Calculated properties

| compound | symmetry | functional | B0 [GPa] |
|---|---|---|---|
| InIr7 | Fm-3m | PET-MAD-S 1.6 (machine-learned potential) | 270 |
| Pd3NiO4 | Fmmm | GGA-PBEsol | 189 |
| ordered Sn0.1Ge0.3Si0.6 | Imm2 | PET-MAD-S 1.6 (machine-learned potential) | 76 |
| LuInGa | P-6m2 | GGA-PBEsol | 74 |
| CuCaAsN | P4/nmm | PET-OMat-S (machine-learned potential) | 85 |
| WSe3 | Imma | HSE | 72 |
| LiYAg2P2 | P-3m1 | GGA-PBEsol | 90 |
| TiCu3LiTe4 | P-43m | HSE | 36 |
| Pt2NbMg | P4/mmm | HSEsol | 186 |
| InPdO2 | R-3m | SevenNet-0 (machine-learned potential) | 128 |
| Al4GaP4As | R3m | GGA-PBEsol | 83 |
| CaAs2N4 | Cc | PET-OMat-S (machine-learned potential) | 66 |
| Zr3NbGa2N2 | P3m1 | GGA-PBEsol | 164 |
| Ba2Ca2Zn2Bi3As | Cm | MACE-MPA-0+D3(BJ) (machine-learned potential) | 38 |
| In2ZnNb | P4/mmm | GGA-PBEsol | 112 |
| Pt2Ti2GeSi | R3m | GGA-PBEsol | 173 |
| InBiS3 | R-3 | GGA-PBEsol | 72 |
| CaLiBO3 | P-1 | MACE-MPA-0+D3(BJ) (machine-learned potential) | 83 |
| Ag3CuNb2 | P-6m2 | GGA-PBEsol | 165 |
| LaPtGe2Si | I4mm | SevenNet-l3i5 (machine-learned potential) | 99 |
| WTi2Zr | P4/mmm | EAM (force field) | 156 |
| Cd3Pt2Sr | P6/mmm | r²SCAN | 85 |
| Ni2Rh3Hf3B | P-62m | MACE-MPA-0 (machine-learned potential) | 189 |
| ScSrBa2 | P4mm | GGA-PBEsol | 14 |
| GaRuMg | I4mm | GGA-PBEsol | 95 |
| IrNiCuAl | F-43m | GGA-PBEsol | 218 |
| SnPb4Te5 | I4/mmm | GGA-PBEsol | 45 |
| ordered Cd0.75Hg0.25Pt | I4/mmm | GGA-PBEsol | 171 |
| Mg2Si2GeO8 | C2 | GGA-PBEsol | 170 |
| ZnTiZr | P4/mmm | GGA-PBEsol | 108 |
| AlGa2MgLa | I-4m2 | PET-OMat-S (machine-learned potential) | 61 |
| PtIrSr2CN | F222 | MACE-MPA-0 (machine-learned potential) | 88 |